Q: What does hybrid DFT (HSE06) give for BeCdO2 (I-42d) (uniaxial strain ε = +1% along [100])?
A: The theoretical VBM–CBM gap is 2.89 eV.